amorphous In-Ga oxide (In:Ga = 1:1), H atom (of a hydroxyl; nearest O at 0.978 and 1.93 Å; its O has Ga at 2.12 Å (which has 4 O), In at 2.15 Å (6 O), In at 2.24 Å (6 O)) at an O vacancy holding two H (charge +2; as one H on metal and a hydroxyl; the missing O was bonded to 2 In and 2 Ga; nearest metals Ga at 2.0 Å, In at 2.3 Å, Ga at 2.3 Å, In at 3.0 Å and In at 3.3 Å) by HSE06 on r2SCAN geometries (remark: such values missed their lab check, which had only other elements; a learned potential made the glass) => C_Q(²H) 0.255 MHz, ηQ 0.01
H-decorated O vacancy near the interface of amorphous ZrO₂ on amorphous Al₂O₃, 0.1 angstroms inside the Al₂O₃ (amorphous) from interface 1 by DFT-HSE06 (remark: one site in one model; includes a wider rearrangement of the stack; a lower structure may be missing; the passivant doesn't stay bonded at the defect; binding against interstitial H probably comes from the glass's unlike sites, not an attraction; its depth differs with its charge; not checked against measurements) => binding energy (positive if bound) relative to interstitial H 4.7 Å into the amorphous Al₂O₃, Fermi level at mid-gap of amorphous ZrO₂ 0.34 eV
α-germanium, defect pair of a substitutional Sb impurity and a substitutional As impurity, at the measured lattice, charge 0, atom: Sb with 3 Ge at 2.62 to 2.63 Å, part of the defect by PBEsol ΔSCF on r2SCAN geometries (remark: such values missed their lab check, which had only other elements; one k-point can split like atoms by about 0.3 eV) => Sb 3d core-level binding energy shift relative to substitutional Sb on the Ge site in charge state +1 -0.83 eV
low-density a-InGaZnO₄ model with ρ = 4.75 g·cm⁻³, Zn atom (bonded to 5 O; to 4 O without the defect; 3.85 Å from the defect) at an O vacancy (charge +2; the missing O was bonded to 2 Ga and 2 Zn; nearest metals Ga at 1.7 Å, Zn at 2.1 Å, Ga at 2.5 Å, Zn at 2.7 Å and Ga at 3.1 Å) by LAK on r2SCAN geometries (remark: such values missed their lab check; a learned potential made the glass; includes a lasting rearrangement of the glass; the sign means little, as η is near 1) => nuclear quadrupole coupling constant C_Q of ⁶⁷Zn -18.8 MHz
Si₂N₂O (amorphous), reaction Si-N + HCl → Si-Cl + H-N of one molecule with one Si-N bond, bare site, one typical 1.7 Å bond, target Si with 4 N neighbors, leaving N with 3 Si neighbors, angles to the bond 111° and 116° by r2SCAN+rVV10 (remark: a learned potential made the glass) => Bader effective charge of the Si being attacked 3.12 e, net Bader charge on the departing N -2.32 e
cubic copper (Fm3̄m, no. 225), Br interstitial defect, preferred site, Br with 6 neighboring Cu, host Cu displaced from regular lattice positions by DFT-r2SCAN (remark: rough, from a coarse k-mesh) => Ω_rel 34.6 Å^3
bond-breaking step SiH(CH₃)₃* → Si(CH₃)₃* + H* on fluorine-precovered ruthenium (0001), 11.8 F nm⁻², in-plane cell area 1.02 nm² by harmonic transition-state theory on r2SCAN+rVV10//rev-vdW-DF2 (remark: the same calculation in rev-vdW-DF2 missed its lab check on clean surfaces' barriers; the barrier may be too high, as the path starts above the reactants' lowest state; any barrier to entering the layer is left out; may be too fast, as any rise to the separated fragments isn't counted) => common logarithm of the reaction probability per surface collision from the gas phase at 300 °C, layer blocking not included -3.7
monoclinic hafnium dioxide (P2₁/c, no. 14), Ir substitutional on Hf, charge 0, spin 1/2, about C1 symmetry, nucleus: Ir with 6 O at 1.94 to 2.13 Å, part of the defect and with the most spin by r2SCAN on HSE06 geometries => local spin population from Voronoi analysis 0.709 electrons
a regular Si-Si bond with added S near the interface of SiO2 on Si(001), 0.2 Å into the amorphous SiO2 from interface 2 by DFT-r2SCAN (remark: one site in one model; includes a wider rearrangement of the stack; not checked against measurements) => energy required to remove the S atom to a free neutral atom at fixed defect charge 0 2.56 eV, BE relative to gas-phase atomic S (EF − EV = 0 in Si, positive = favorable binding) 2.56 eV, Eb vs. free S atom (EF at Si midgap, positive if bound) 2.56 eV, Eb vs. free S atom (EF = EC of Si, positive if bound) 2.56 eV
amorphous In-Ga-Zn oxide (In:Ga:Zn = 1:4:1), O atom (bonded to 3 Ga; 3.33 Å from the defect) at interstitial H (charge -1; as a hydroxyl; nearest metals Zn at 2.4 Å, Ga at 2.4 Å, Ga at 2.4 Å, Ga at 2.5 Å and Ga at 2.7 Å) by DFT-r2SCAN (remark: such values missed their lab check; a learned potential made the glass; metals trap two of the electrons, and in HSE06 such forms are almost never as stable as charge +1; includes a lasting rearrangement of the glass) => ¹⁷O quadrupole coupling C_Q (eQV_zz/h) 5.28 MHz, ηQ 0.39
amorphous GaZnO_x (Ga/Zn = 1/5), defect-free by HSE06 on r2SCAN geometries (remark: such values missed their lab check; a learned potential made the glass) => highest average absolute ⁶⁷Zn quadrupole coupling constant C_Q of 7 quenched models 23.8 MHz, 1σ spread in mean magnitude of C_Q for ⁶⁷Zn between 7 independently quenched samples 0.7 MHz, mean size of the quadrupole coupling C_Q of ⁷¹Ga, mean over 7 quenched samples 15.9 MHz, mean size of the quadrupole coupling C_Q of ⁷¹Ga, lowest of 7 quenched samples 14.2 MHz, mean size of the quadrupole coupling C_Q of ⁷¹Ga, highest of 7 quenched samples 18.6 MHz, 1σ inter-sample scatter of the mean ⁷¹Ga NQCC magnitude, C_Q, over 7 quenched models 1.7 MHz
tetragonal strontium titanium oxide (I4/mcm, no. 140), Mn substitutional on Ti, charge -1, spin 2, about C1 symmetry, nucleus: Mn with 6 O at 1.92 to 2.10 Å, part of the defect and with the most spin by DD-PBE0 on HSE06 geometries (remark: some of the distortion may be the host's own) => local spin population from Voronoi analysis 3.646 electrons
OH-terminated amorphous Ta₂O₅ (4.7 OH/nm²), reaction O-H* + O-Ti(NMe2)3* → (O)2Ti(NMe2)2* + HNMe2 (later ligand exchange; following O-H* + Ti(NMe2)4 → O-Ti(NMe2)3* + HNMe2; the grafted Ti is bonded to two O and one OH of the surface), A = 1.27 nm² per surface cell by r2SCAN+rVV10 (remark: one patch of a glass that a learned potential made) => zero-point vibrational energy (ZPVE) correction to the reaction energy for forming the separated products 0.02 eV
amorphous In-Ga-Zn oxide (In:Ga:Zn = 2:3:1), O atom (bonded to 3 In; 3.91 Å from the defect) at an O vacancy with one H 2.9 Å away (charge -1; as H on metal; the missing O was bonded to 2 In and 2 Ga; the metals nearest to the vacant site are Zn at 0.9 Å, In at 2.2 Å, In at 2.4 Å, Ga at 2.6 Å and Zn at 3.4 Å) by DFT-r2SCAN (remark: not checked against measurements; a learned potential made the glass; metals trap two of the electrons, and in HSE06 such forms are almost never as stable as charge +1; without the cell's charged background, about 0.2 eV higher per unit of positive charge; with the core hole its sign may differ) => initial-state O 1s core-level shift (CLS) from the mean O binding energy in the defect-free film -0.71 eV, initial-state contribution to the O 1s binding energy shift, referenced to the same atom with no defect present -0.17 eV
wurtzite gallium mononitride, defect pair of a missing N atom and a P substitutional on N, charge -1, Cs symmetry, atom: the defect's P, with 4 Ga as neighbours by DFT-r2SCAN => Einstein frequency along the stiffest axis (all other atoms fixed) 420 cm⁻¹, single-atom vibrational frequency along the axis of intermediate stiffness with all other atoms frozen 405 cm⁻¹, single-atom vibrational frequency in the softest direction with all other atoms frozen 400 cm⁻¹
CuAl2 (I4/mcm), free-standing 1.12 nm thick (101) film, 18 atomic layers, both faces Al-terminated and cut 0.34 Å above the next Cu layer, with 4.3 N atoms/nm² adsorbed in an ordered layer on the top face, 300 K, current along [010] by RPBE on rescaled r2SCAN geometries (remark: not checked against measurements; partly reconstructed from the ideal cut) => ballistic conductance per width G/W at -0.2 eV relative to the Fermi level 7.43 G₀/nm, ballistic conductance per width G/W at -0.1 eV relative to the Fermi level 6.96 G₀/nm, ballistic conductance per width G/W at +0.1 eV relative to the Fermi level 6.22 G₀/nm, ballistic conductance per width G/W at +0.2 eV relative to the Fermi level 6.00 G₀/nm